Computed values

Formula	Symmetry	Method	Formation energy [eV per atom]	measured
LiTlC<sub>4</sub>O<sub>4</sub>	#82	r2SCAN meta-GGA	-0.85	-
NaVO<sub>3</sub>·H<sub>2</sub>O	#1	r2SCAN+rVV10	-1.86	-
LiRuSn<sub>4</sub>	#140	r2SCAN meta-GGA	-0.23	-
Ac2NiPd	C2/m	r2SCAN meta-GGA	-0.50	-
Sr<sub>2</sub>O(CO<sub>3</sub>)	#38	DFT-LDA	-2.60	-
LiTaWO<sub>6</sub>	#146	r2SCAN meta-GGA	-2.66	-
LiClO<sub>4</sub>	#62	HSE06 hybrid DFT	-0.56	formation enthalpy -0.656 eV/atom (single crystal)
InSnCl<sub>3</sub>	#148	optB86b-vdW	-1.10	-
RhPtSn	#62	r2SCAN meta-GGA	-0.40	-
NaMo<sub>3</sub>S<sub>3</sub>	#12	r2SCAN+rVV10	-0.83	-
CsPbBiS3	P3m1	r2SCAN+rVV10	-0.84	-
Re<sub>2</sub>N	#194	r2SCAN meta-GGA	-0.05	Re2N (phase not stated): formation enthalpy 4.1 kJ/mol (298 K)